Computed values

| formula | symmetry | case | functional | mean nearest-neighbour (NN) spacing [Å] | film thickness t from the outermost nuclear positions [Å] | closest atom–atom distance [Å] |
|---|---|---|---|---|---|---|
| (10-11) PdNi4 surface | R-3m, No. 166 | 8.8-Å-thick slab | DFT-PBEsol | 2.404 | 7.731 | 2.347 |
| (111) Ir2P surface | Fm-3m, No. 225 | 9.7-Å-thick slab | DFT-PBE | 2.397 | 7.870 | 2.390 |
| (10-10) L11 NiCu surface | - | 3.6-Å-thick slab | DFT-PBEsol | 2.380 | 2.468 | 2.318 |
| TaNbAsP | Imm2 | (100) surface, 6.7 Å film | DFT-PBEsol | 2.471 | 5.345 | 2.366 |